First-principles data

* (2×1) phase of H-covered Si(001), gain peak (mostly the scissor of BH2 bonded to two Si) in the infrared difference spectrum (after less before, reacting groups only, field normal to the surface, 20 cm-1 line width) of the step BH3(g) + H* → BH2* + H2(g) (at a surface Si atom), simulation cell of 2.4 nm²: r2SCAN+rVV10 (remark: not checked against measurements; this method's intensities are noisy on Si and Ge, and weak ones by twofold or more; the product may have lower forms) increase in infrared intensity per cell (equivalent single line of the same height) 5.2 km/mol